r2SCAN+rVV10 gives the La₂O₃(0001)/La(001) interface (remark: this method failed a lab check: a work of adhesion's change between two substrates) a work of separation of 1.30 J/m^2, an adhesion energy Wad (capped at twice the metal's surface energy) of 1.30 J/m^2 and a contact angle of 56 degrees.

r2SCAN+rVV10 gives MoS₂(0001) [P6₃/mmc] covered by CaP(101̄0) [P6̄2m] a work of separation of 0.74 J/m^2, a closest atomic contact across the interface of 2.85 angstrom and an interface dipole (ID) of -1.80 eV.

r2SCAN+rVV10 gives Ge₄As₂Te₇(0001) [R3̄m] covered by InBi(001) [P4/nmm] (remark: this method failed a lab check: work of separation) a work of separation of 0.34 J/m^2.

r2SCAN+rVV10 predicts that Pd₄S(001) [P4̄2₁c] covered by WSi₂(001) [I4/mmm] has a work of separation of 4.68 J/m^2, a closest atomic contact across the interface of 2.23 angstrom and a contact potential difference (CPD) of -0.17 eV.

r2SCAN+rVV10 gives Mg₂GeO₄(111) [Fd3̄m] covered by Cu₃AsS₄(110) [Pmn2₁] a work of separation of 1.41 J/m^2, a closest atomic contact across the interface of 1.94 angstrom and an interface dipole (ID) of -1.46 eV.

r2SCAN+rVV10 gives InGaP₂(100) [P4̄m2] [zincblende (110)] covered by AlTi₄N₃(0001) [P6₃/mmc] (remark: this method failed a lab check: work of separation) a work of separation of 3.13 J/m^2.

r2SCAN+rVV10 gives GaP(111)B [F4̄3m] covered by Mg₃Sb₂(0001) [P3̄m1] a work of separation of 1.49 J/m^2, a closest atomic contact across the interface of 2.50 angstrom and an interface dipole (ID) of -1.77 eV.

r2SCAN+rVV10 gives Li₂Se(110) [Fm3̄m] covered by Zr₃Te(101) [I4̄] (remark: this method failed a lab check: work of separation) a work of separation of 0.90 J/m^2.

r2SCAN+rVV10 predicts that HfH₂(101) [I4/mmm] covered by PtCoO₂(011̄2) [R3̄m] has a work of separation of 2.85 J/m^2, a closest atomic contact across the interface of 1.70 angstrom and a contact potential difference (CPD) of 1.37 eV.

r2SCAN+rVV10 gives Nb₅Te₄(100) [I4/m] covered by TiW(110) [Fd3̄m] [bcc (110)] a work of separation of 1.31 J/m^2, a closest atomic contact across the interface of 2.66 angstrom and a contact potential difference (CPD) of 0.52 eV.

r2SCAN+rVV10 gives W₂B(101) [I4/mcm] covered by YbIn(110) [Pm3̄m] a work of separation of 3.20 J/m^2, a closest atomic contact across the interface of 2.58 angstrom and a contact potential difference (CPD) of -0.71 eV.

r2SCAN+rVV10 predicts that P-3m1 SiTe2(10-10) on P-3m1 AgScSe2(10-10) (remark: this method failed a lab check: work of separation) has a work of separation of 0.39 J/m^2.

r2SCAN+rVV10 predicts that TaB₂(101̄1) [P6/mmm] covered by LaGa₂(101̄1) [P6/mmm] has a work of separation of 2.25 J/m^2, a closest atomic contact across the interface of 2.22 angstrom and a contact potential difference (CPD) of -0.75 eV.

r2SCAN+rVV10 predicts that Fe₃Al(111) [Fm3̄m] covered by Tc(0001) [P6₃/mmc] has a work of separation of 4.17 J/m^2, a closest atomic contact across the interface of 2.37 angstrom and a contact potential difference (CPD) of 1.07 eV.

r2SCAN+rVV10 gives 2L-CuSe₂Br a work of separation of 0.27 J/m^2, a ks of 20.1 GPa/nm and an interlayer gap measured between outermost atom centers of 2.304 angstrom.

r2SCAN+rVV10 gives I4/mmm Ba4As2O(101) on P-3c1 Mg4Ta2O9(0001) a work of separation of 1.45 J/m^2, a closest atomic contact across the interface of 1.91 angstrom and an interface dipole (ID) of -0.64 eV.